Calculated properties

1. melt-quenched amorphous (Al₂O₃)₀.₅₆₁(GeO₂)₀.₂₂₈(SiO₂)₀.₁₄₆(B₂O₃)₀.₀₆₅: r2SCAN+rVV10 (remark: a learned potential made the glass; this method failed its lab check; its conductivities tend to be low) κAF at 100 K 0.478 W/mK, κAF at 150 K 0.724 W/mK, κAF at 200 K 0.911 W/mK, κAF at 250 K 1.05 W/mK, κAF at 400 K 1.28 W/mK, κAF at 500 K 1.35 W/mK
2. melt-quenched amorphous (TiO₂)₀.₇₅(Bi₂O₃)₀.₂₅: r2SCAN+rVV10 (remark: a learned potential made the glass; this method failed its lab check; its conductivities tend to be low) κAF at 600 K 0.949 W/mK
3. melt-quenched amorphous As₆Se₉₄: r2SCAN+rVV10 (remark: a learned potential made the glass; this method failed its lab check; its conductivities tend to be low) κAF at 100 K 0.126 W/mK, κAF at 150 K 0.132 W/mK, κAF at 200 K 0.134 W/mK, κAF at 250 K 0.136 W/mK, κAF at 400 K 0.137 W/mK, κAF at 500 K 0.137 W/mK
4. amorphous Ge38As31Te31: r2SCAN+rVV10 (remark: a learned potential made the glass; this method failed its lab check; its conductivities tend to be low) κAF at 100 K 0.155 W/mK, κAF at 150 K 0.165 W/mK, κAF at 200 K 0.168 W/mK, κAF at 250 K 0.170 W/mK, κAF at 400 K 0.172 W/mK, κAF at 500 K 0.173 W/mK
5. melt-quenched amorphous B₇₅H₂₅ (ρ = 1.286 g/cm³): r2SCAN+rVV10 (remark: a learned potential made the glass; this method failed its lab check; its conductivities tend to be low) κAF at 100 K 0.203 W/mK, κAF at 150 K 0.293 W/mK, κAF at 200 K 0.370 W/mK, κAF at 250 K 0.435 W/mK, κAF at 400 K 0.561 W/mK, κAF at 500 K 0.607 W/mK
6. melt-quenched amorphous (SiO₂)₀.₉₄₇(Y₂O₃)₀.₀₅₃: r2SCAN+rVV10 (remark: a learned potential made the glass; the cells have voids; this method failed its lab check; its conductivities tend to be low) κAF at 100 K 0.431 W/mK, κAF at 150 K 0.594 W/mK, κAF at 200 K 0.708 W/mK, κAF at 250 K 0.792 W/mK, κAF at 400 K 0.942 W/mK, κAF at 500 K 0.998 W/mK
7. melt-quenched amorphous (Ta₂O₅)₀.₀₈₉(ZrO₂)₀.₁₆₈(La₂O₃)₀.₀₂₈(TeO₂)₀.₇₁₅: r2SCAN+rVV10 (remark: a learned potential made the glass; this method failed its lab check; its conductivities tend to be low) κAF at 600 K 0.633 W/mK
8. amorphous Ge32Te50Se13S5: r2SCAN+rVV10 (remark: a learned potential made the glass; this method failed its lab check; its conductivities tend to be low) κAF at 100 K 0.120 W/mK, κAF at 150 K 0.125 W/mK, κAF at 200 K 0.127 W/mK, κAF at 250 K 0.128 W/mK, κAF at 400 K 0.129 W/mK, κAF at 500 K 0.129 W/mK